First-principles data

LaPtGeSi in P2_1/m was studied in r2SCAN+SOC, where its average DOS within approximately ±0.4 eV of the Fermi level equals 0.341 states/eV per atom.
As substituting for S (site 2 of 6) in Mo3SnS6Se2 in P3m1 (1 in 18) was studied in r²SCAN, where its average DOS within approximately ±0.4 eV of the Fermi level equals 0.130 states/eV per atom.
Within GGA-PBEsol, a neutral N vacancy (site 3 of 3) in Ta3V2N5 in P-6m2 (40-atom cell) is found to have an average DOS within approximately ±0.4 eV of the Fermi level of 0.204 states/eV per atom.
A neutral In-on-Zr antisite (8-fold site) in Zr5In3 in P63/mcm (32-atom cell) was studied in rMS-RPBEl, where its average DOS within approximately ±0.4 eV of the Fermi level equals 0.973 states/eV per atom.
Neutral O at an interstitial site (O_i) in europium carbide (EuC2) in I4/mmm (24-atom cell) was studied in HSE06, where its average DOS within approximately ±0.4 eV of the Fermi level equals 0.381 states/eV per atom, its spin polarisation of the electronic states near the Fermi level equals 90.09 %, its total magnetization of the cell equals 55.82 μB and its highest spin magnetic moment among all atomic sites equals 6.746 μB.
A Cd-for-In substitution (CdIn) (site 2 of 4) in intermetallic In4Au3SnBi in P3m1 (1 in 16) was studied in LDA, where its average DOS within approximately ±0.4 eV of the Fermi level equals 0.379 states/eV per atom.
A neutral vacancy on the Pt sublattice (VPt) (site 4 of 5) in intermetallic WPt14Pd in P4/mmm (32-atom cell) was studied in optB86b-vdW, where its average DOS within approximately ±0.4 eV of the Fermi level equals 1.173 states/eV per atom.
Au substituting for Pt in CaLaPt4 in F-43m (1 in 16) was studied in OFR2, where its average DOS within approximately ±0.4 eV of the Fermi level equals 0.551 states/eV per atom.